First-principles data

DFT (r2SCAN) gives the nearest metal to an H on metal at an O vacancy holding one H (charge -1; with two electrons trapped on metals) in amorphous phase of In-Ga-Zn-O with 2:1:1 cation stoichiometry (remark: such values missed their lab check; a learned potential made the glass; most sites may ionize in a larger cell; some sites include a lasting rearrangement of the glass; most sites are probably less stable than at charge +1) a site-averaged magnitude of the ⁶⁷Zn NMR quadrupolar coupling C_Q (6 such Zn sites) of 16.5 MHz, an unsigned ⁶⁷Zn QCC (C_Q), min. over 6 Zn sites of 6.4 MHz, a max abs(C_Q) of ⁶⁷Zn over 6 sites where the atom is Zn of 24.7 MHz and a ⁶⁷Zn C_Q magnitude std. dev. (1σ, 6 Zn sites) of 6.2 MHz.

B2GP-PLYP-D3(BJ)//ωB97X-D3(BJ) predicts that the gas-phase dissociation Sn(NMe2)4 → Sn(NMe2)3 + NMe2 (remark: not checked against measurements) has a bond dissociation energy at 0 K of 2.40 eV.

harmonic transition-state theory on optB88-vdW//rev-vdW-DF2 predicts that ligand dissociation MoO(acac)* → acac* + MoO* on the (321) facet of Mo (acac: acetylacetonate) (remark: the same calculation in rev-vdW-DF2 missed its lab check on barriers; the barrier may be far too high, as the path may not begin at the reactant's lowest pose; no saddle, as the path falls straight to the products) has a log10(k_1/s⁻¹), forward step, T = 200 °C of -0.9, a log10(k_1/s⁻¹), forward step, T = 300 °C of 1.5, a log10(k_1/s⁻¹), forward step, T = 400 °C of 3.1 and a log10 of the backward rate constant in site⁻¹ s⁻¹ at 300 °C and unit coverages of 3.2.

r2SCAN+rVV10//rev-vdW-DF2 gives Ru₄Al₁₃ (#12) (remark: not checked against measurements) a Gibbs free energy of formation at 200 °C (harmonic approximation) of -0.539 eV per atom, a Gibbs free energy of formation at 300 °C (harmonic approximation) of -0.536 eV per atom and a Gibbs free energy of formation at 400 °C (harmonic approximation) of -0.533 eV per atom.

ωB97M-V//PBE0-D3(BJ) predicts that the gas-phase reaction [InH2(NEt2)]2 → 2 InH2(NEt2) (remark: not checked against measurements) has a heat of dissociation at 298 K of 208.1 kJ/mol, a Gibbs free energy change of the reaction at 298 K and 1 bar of 140 kJ/mol, a Gibbs free energy change of the reaction at 500 K and 1 bar of 93 kJ/mol and a Gibbs free energy change of the reaction at 700 K and 1 bar of 48 kJ/mol.

HSE06 on r2SCAN geometries predicts that an O atom (bonded to 1 In and 3 Zn at 1.92 to 2.27 Å) in low-density non-crystalline InGaZnO₄ (mass density 4.75 g/cm³) (defect-free quenched configuration #4) (remark: such values missed their lab check; a learned potential made the glass) has a nuclear quadrupole coupling constant C_Q of ¹⁷O of 0.60 MHz.

transition-state theory on rev-vdW-DF2//r2SCAN+rVV10 gives the reaction [C4H12NSi]* + CoCp(CO)2 → [C4H12NSi]Co(C5H5)(CO)* + CO (CoCp(CO)2 = dicarbonyl(cyclopentadienyl)cobalt) at a full inhibitor layer of bis(dimethylamino)dimethylsilane (bound by SiMe2(NMe2)2 + H* → SiC4H12N* + C2H7N; 0.7 per nm²) on methylated amorphous SiO2 (a model of SiOCH), with 2.8 Si-CH3 and 1.4 OH per nm² (1.45 nm² cell, gas at 10 Pa) (remark: not checked against measurements; one patch of a glass that a learned potential made; the slab may have a lower form; with estimated vibrations) a log10(net TOF / s⁻¹) at 150 °C, without competing reactions of -16.7, a log10(net TOF / s⁻¹) at 250 °C, without competing reactions of -13.7 and a log10(net TOF / s⁻¹) at 350 °C, without competing reactions of -11.6.

HSE06 on r2SCAN+rVV10 geometries gives P21/c Hf₀.₅Zr₀.₅O₂ with 6.25% of the cations replaced by Sc, charge-balanced by O vacancies at 1.56% site concentration (in-plane lattice fixed to the polar phase's (001) plane at 0% biaxial strain, most stable orientation of this phase, one Hf₁₅Zr₁₅Sc₂O₆₃ special quasirandom structure) (remark: not checked against measurements) a calculated VBM–CBM gap (counting any defect levels) of 5.11 eV.

ωB97M-V//ωB97X-D3(BJ) gives loss of neutral PF₃ from Ni(PF₃)₄⁻ to form Ni(PF₃)₃⁻ in the gas phase (remark: not checked against measurements) a dissociation energy at 0 K of 0.40 eV.

r2SCAN (VASP) predicts that interstitial Li at the single Shockley stacking fault (3,1) on (0001) in SiC (P63mc) (4H polytype, Zhdanov numbers counted towards the Si face, charge +1, relative to its lowest site in the bulk on the polar fault's lower-energy side) (remark: not checked against measurements; uncertain by about 0.005 eV from the potential step across the fault) has an E_site (12.3 Å from the fault midplane toward the anion face, neighbors: 4 C) of 0.002 eV, a relative energy of the site coordinated by 4 Si and 6 C atoms, 12.3 Å from the fault centre towards the cation-terminated face of 1.396 eV, a relative energy of the site coordinated by 4 Si and 6 C atoms, 12.9 Å from the fault centre towards the anion-terminated face of 1.387 eV and an E_site (14.9 Å from the fault midplane toward the anion face, neighbors: 3 C) of 0.186 eV.

spin-polarized r2SCAN+rVV10 on geometries relaxed without spin gives a shorted capacitor of tetragonal (P4mm) PbTiO3 (001) between Rh(001) electrodes (17 cation planes thick, ending in TiO2, fcc Rh strained to fit the film, abrupt single-domain model) (remark: the same calculation in r2SCAN+rVV10 missed its lab check; carriers spilled into the film in r2SCAN+rVV10, so barriers and fields reflect a pinned band edge, not the interface; includes any change in the interface's bonding) a ΔΦ_B for electrons (P away from electrode − P toward electrode) of 1.03 eV.

ωB97M-V/SMD//B3LYP-D4 with no outer waters gives [MoO₂(C₄H₃O₅)(OH)]²⁻(aq) (distorted octahedral, singlet, ligand bound by 1 alcohol O and 2 carboxyl O; ligand, in any protonation state: L-malate) a Wiberg bond order from Mo to the ligand's alcohol O of 0.71, a lowest Mo–O(carboxyl) Wiberg bond index of 0.23, a largest Wiberg index of the Mo–O bonds to carboxyl donor atoms of 0.25, a minimum Wiberg index of the Mo=O bonds of 1.63, a highest WBI among the Mo–oxo bonds of 1.65 and a Mo–OH Wiberg bond index of 0.73.

DFT (r2SCAN) gives an In atom (neighbours O at 2.06, 2.10, 2.12, 2.17 and 2.30 Å; nearest metal In at 3.23 Å; 4.41 Å from the defect) at an O vacancy (charge +1; the missing O was bonded to 3 In and 1 Ga; nearest metals In at 1.9 Å, Ga at 2.0 Å, In at 2.7 Å, In at 2.7 Å and In at 3.6 Å) in amorphous In-Ga-Zn oxide (In:Ga:Zn = 3:1:1) (remark: a learned potential made the glass; this form is never the stable one in HSE06) an integrated s spin density within the atom's PAW sphere of 0.004 electrons, a p-orbital spin population in the atom's PAW sphere of 0.003 electrons and a l = 2 spin population in the atom's PAW augmentation sphere of 0.001 electrons.

PBE0-D3(BJ)//ωB97X-D3(BJ) predicts that the gas-phase dissociation SnMe(NMe2) → Sn(NMe2) + CH3 (remark: not checked against measurements) has a bond dissociation energy at 0 K of 2.38 eV.

r2SCAN+rVV10 on rev-vdW-DF2 geometries gives an ordered monolayer of the phosphonic acid C12H27O3P (R-PO(OH)2 → RPO3H* + ½ H2, R = dodecyl) on (111) face of bare rhodium (2-molecule cell, 4.6 molecules/nm²) (remark: not checked against measurements) a reaction energy per molecule relative to the uncoated surface and gas-phase molecules (negative = favorable) of -2.65 eV and a bare-surface work function Φ_0 of 5.25 eV.

DD-r2SCAN gives a P-on-Hf substitution in m-HfO₂ (spin-polarized, total moment 1 μB at charge state 0 and 0 μB at charge state -1) (remark: one charge is never the lowest (negative U); such values missed their lab check) an E(q = 0, R_eq of q = -1) − E(q = 0, R_eq of q = 0) of 1.33 eV, a Huang–Rhys factor S for relaxation in charge state 0 from the geometry of charge state -1 of 27, a 1D effective phonon energy ħΩ, charge 0, 0/-1 CCD of 44 meV, an E(q = -1, R_eq of q = 0) − E(q = -1, R_eq of q = -1) of 1.47 eV, a Huang–Rhys factor S for relaxation in charge state -1 from the geometry of charge state 0 of 30 and a 1D effective phonon energy ħΩ, charge -1, 0/-1 CCD of 45 meV.

rev-vdW-DF2 gives an adatom of S on the S face on free-standing monolayer WSSe (Janus 2H) (remark: such values missed their lab check) a (1-/0) acceptor level above the valence band of 2.05 eV, a (1-/0) acceptor level below the conduction band of -0.30 eV and a defect level ε(0/-1) with respect to the vacuum level of -3.59 eV.

DFT (r2SCAN) predicts that an O atom (bonded to 2 In and 2 Zn; 3.32 Å from the defect) at interstitial H (charge -1; as a hydroxyl; nearest metals In at 2.5 Å, In at 2.6 Å, Zn at 2.6 Å, Zn at 2.7 Å and In at 2.9 Å) in amorphous In-Ga-Zn oxide (In:Ga:Zn = 5:1:6) (remark: not checked against measurements; a learned potential made the glass; it may ionize in a larger cell; metals trap two of the electrons, and in HSE06 such forms are almost never as stable as charge +1; includes a lasting rearrangement of the glass; without the cell's charged background, about 0.2 eV higher per unit of positive charge; with the core hole its sign may differ) has an O 1s binding energy shift in the initial-state approximation, relative to the O mean in the pristine film of 0.15 eV and an initial-state contribution to the O 1s binding energy shift, referenced to the same atom with no defect present of 0.00 eV.

TASK on r2SCAN geometries predicts that 3C-SiC (space group F-43m) doped with 1.5×10²¹ cm⁻³ P occupying 3.12% of the C sites (neutral dopants arranged periodically, fixed undoped r2SCAN cell, without spin-orbit interaction) (remark: the same calculation in HSE06 missed its lab check) has a calculated ΔE_g (undoped host, same electron density, jellium background) of -0.045 eV, a Drude effective mass of the pure host with as many conduction electrons on a homogeneous positive background of 0.346 m0 and an unscreened plasma energy ħω_p of the undoped host at the same electron density in jellium of 2.45 eV.

r2SCAN+rVV10 gives tetragonal (P42/nmc) Hf0.25Zr0.75O2 with Ce on 6.25% of the cation sites (stress-free, one quasi-random Zr23Hf7Ce2O64 cell) a short lattice constant of the pseudocubic cell of 5.095 Å, a length of the middle pseudocubic axis of 5.098 Å and a longest pseudocubic lattice parameter of 5.211 Å.

HSE06 on r2SCAN geometries gives InP (F-43m) with Sn on 6.25% of the In sites (1.2×10²¹ cm⁻³) (periodic array of neutral dopants, at the undoped r2SCAN+rVV10 lattice, no spin-orbit coupling) (remark: not checked against measurements) a mag. moment/dopant of 0.51 μ_B, an atom-resolved magnetic moment M(Sn) of 0.09 μ_B and a magnetic moment on the ligands of Sn of 0.16 μ_B.

transition-state theory on optB88-vdW//r2SCAN+rVV10 predicts that the reaction O-H* + Ru(cymene)(chd) → O-Ru(cymene)(chd·H)* (Ru(cymene)(chd) = (1,3-cyclohexadiene)(p-cymene)ruthenium) on OH-terminated amorphous TiO₂ (4.1 OH nm⁻²) (1.46 nm² periodic slab, gas held at 10 Pa) (remark: r2SCAN+rVV10 missed its lab check on sticking probabilities; a lower path may exist; one patch of a glass that a learned potential made) has an activation energy for reaction out of the adsorbed state from the Arrhenius equation at 250 °C of 0.34 eV, a log10 of the surface reaction rate constant relative to the adsorbed state, k in s⁻¹, T = 250 °C of 8.4, a base-10 logarithm of the reverse rate coefficient in s⁻¹ at 250 °C of 5.4 and a base-10 logarithm of the per-site forward rate in s⁻¹ at 250 °C, assuming no reverse reaction of 4.1.

DFT (r2SCAN) gives Si dangling bond back-bonded to two N and one O near the Si₄O₅N₂/Si(001) interface (4.1 Å into the amorphous Si4O5N2 from interface 1, total charge 0, reaction: Si-H + H2O → Si-OH + H2) (remark: one path at one site in one model; an end point may not be fully relaxed; more than one step, with one saddle converged; not checked against measurements) an E_TS − [E(neutral passivated site) + E(H₂O, gas)] of -0.25 eV.

detailed balance with unit sticking on r2SCAN+rVV10//rev-vdW-DF2 gives Ru(cymene)(chd) adsorbed on Ru(10-11) (chd: 1,3-cyclohexadiene, cymene: p-cymene) (remark: the same calculation in rev-vdW-DF2 missed its lab check on binding energies) a log10 of the desorption rate constant in s⁻¹ at 200 °C of -8.4, a log10 of the desorption rate constant in s⁻¹ at 300 °C of -3.7 and a log10 of the desorption rate constant in s⁻¹ at 400 °C of -0.4.

HISS predicts that interstitial N₂ in amorphous In-Zn-O (In:Zn = 1:1) (adjacent to a void, where the charge 0 state is an N₂ molecule with one N bound to Zn (2.22 Å) and one bound to no metal, Fermi energy at the conduction band edge, relative to gaseous N₂) (remark: a learned potential made the glass; not checked against measurements; without dispersion; one site in one model) has a defect formation energy, q = 0 of 1.62 eV.

LAK gives an O vacancy in a stack of orthorhombic Hf0.5Zr0.5O2 between W(001) electrodes (in o-Hf₀.₅Zr₀.₅O₂, 6.8 Å from the electrode surface plane at interface 1, 2 Hf + 1 Zr site coordination, areal density 7.5×10¹³ cm⁻²) (remark: one site in one model; another charge is nearly as low) a charge state q(E_F = E_F,electrode) of -1 e and a number of electrons transferred from the defect to the electrode (Bader) of -0.23.

r2SCAN on PBEsol geometries gives Mo randomly substituted for Ta in Ta₂N (#164) (3.0 defects per 100 lattice sites, i.e. 5% of the Ta sublattice) a density of states at the Fermi level of 0.38 states/(eV atom).

r2SCAN on r2SCAN+rVV10 geometries predicts that intact adsorbed HfF4 on clean (100)-oriented TiN surface (coverage = 0.86/nm2) has a post-adsorption work function φ of 2.96 eV.

DD-PBE0 on HSE06 geometries gives a P-on-O substitution in MgO (charge +2, spin 1/2, about C2 symmetry, nucleus: O with 6 Mg at 2.09 to 2.18 Å, 2.84 Å from the atom with the most spin, mean of 2 alike) (remark: this charge is never the stable one) an isotropic ¹⁷O hyperfine constant A_iso of -11.3 MHz, an axial component of the ¹⁷O hyperfine tensor, (A∥ − A_iso)/2 of -5.85 MHz, a ¹⁷O quadrupole coupling constant of -1.02 MHz and a Voronoi atomic spin population ρ of 0.034 electrons.

B3LYP-D4/C-PCM predicts that the aqueous cleavage of the In-O bond of In(OH)2(H2O)-OIn(OH)2(H2O) (a cluster model of In2O3) by Cl⁻ (3 further explicit waters, etchant at 1 mol/L, a path on which the metal first binds the new group) (remark: this method missed its lab check; the metal has fewer neighbors than in many solids, so may react far more easily than its film; the metal may hold too few waters; ωB97M-V's barriers on metals are below measured ones; forms with a further bridge, which can be much lower, were left out) has a Gibbs free energy rise ΔG (25 °C, between the two barrier-defining points of ωB97M-V) of 37.3 kJ/mol.

r2SCAN-D4//PBE0-D3(BJ) gives the gas-phase reaction (CH3)2NNH2 → CH3NCH2 + NH3 (remark: the same calculation in ωB97M-V missed its lab check on main-group barriers) a one-step enthalpy of activation, 298 K of 284.2 kJ/mol.

ωB97X-D3(BJ) predicts that the gas-phase ligand exchange TiCl4 + Al(C2H5)3 → Ti(C2H5)Cl3 + Al(C2H5)2Cl has an interatomic distance R(Ti-C) of the newly created bond in the first product of 2.01 Å, a Ti–C Mayer bond order in the first product (new bond) of 1.14, a partial atomic charge (Hirshfeld) on Ti in product 1 of 0.44 e, an Al–Cl internuclear separation for the new bond in the second-listed product of 2.11 Å, a Mayer bond order of the new Al-Cl bond in the second product of 1.14 and a Hirshfeld charge of the aluminum atom in the second product of 0.56 e.